First-principles data

Compound  Symmetry  Case  Method  Result
Cu3PS4  Pm  -1.6% biaxial strain in the (001) plane  rVV10  density of states N(E) averaged over approximately E_F ± 0.2 eV 0.391 states/eV per atom
iron cobalt boride (FeCoB₂)  P2₁/m, #11  +0.8% biaxial strain in the (001) plane  PBE  density of states N(E) averaged over approximately E_F ± 0.2 eV 0.647 states/eV per atom; spin polarization near the Fermi level -69.43 %; highest spin moment of any atom 1.093 μB; strain energy E_s 1.328 meV per atom; half-trace of the in-plane stress tensor (compression negative) 3.421 GPa
lead germanide (Pb₃Ge₇)  R3m, #160  -  AM05  density of states N(E) averaged over approximately E_F ± 0.2 eV 0.153 states/eV per atom
GaVS2Se2  Pm  -  r2SCAN+rVV10  density of states N(E) averaged over approximately E_F ± 0.2 eV 0.403 states/eV per atom; spin polarization near the Fermi level 41.81 %; highest spin moment of any atom 0.859 μB
tungsten titanium oxide (WTiO₄)  Cmmm, #65  +2.4% shear strain between [100] and [001]  PBE  density of states N(E) averaged over approximately E_F ± 0.2 eV 0.624 states/eV per atom; strain energy E_s 2.450 meV per atom; shear stress 2.945 GPa
hafnium cobalt palladium silicide (HfCo₂PdSi₄)  Pm, #6  -0.75% biaxial strain in the (010) plane  r²SCAN  density of states N(E) averaged over approximately E_F ± 0.2 eV 0.406 states/eV per atom; strain energy E_s 1.290 meV per atom; half-trace of the in-plane stress tensor (compression negative) -1.902 GPa
vanadium tungsten nitride (VWN₂)  Imm2, #44  -3% uniaxial strain along [100], other dimensions held  PBEsol  density of states N(E) averaged over approximately E_F ± 0.2 eV 0.465 states/eV per atom; Fermi-surface average of v_F 4.444 10⁵ m/s; strain energy E_s 20.05 meV per atom; uniaxial stress σ (positive in tension) -24.12 GPa
Heusler ZrCu2Al  Fm-3m  -  r²SCAN  density of states N(E) averaged over approximately E_F ± 0.2 eV 0.296 states/eV per atom; Fermi-surface average of v_F 7.590 10⁵ m/s
TiReSe₃Te  P3m1, #156  at 6 GPa  LDA  density of states N(E) averaged over approximately E_F ± 0.2 eV 0.775 states/eV per atom
Mo2SbS2  P21/m  -3% biaxial strain in the (001) plane  PBE  density of states N(E) averaged over approximately E_F ± 0.2 eV 0.357 states/eV per atom; strain energy E_s 19.92 meV per atom; half-trace of the in-plane stress tensor (compression negative) -5.667 GPa
platinum digermanide  P6/mmm, #191  -  AM05  density of states N(E) averaged over approximately E_F ± 0.2 eV 0.678 states/eV per atom; Fermi-surface average of v_F 6.126 10⁵ m/s
ordered Si₀.₅Ge₀.₂₅Sn₀.₂₅  P3m1, #156  +0.8% uniaxial strain along [11-20]  PBEsol  density of states N(E) averaged over approximately E_F ± 0.2 eV 0.065 states/eV per atom; strain energy E_s 0.439 meV per atom; uniaxial stress σ (positive in tension) 0.841 GPa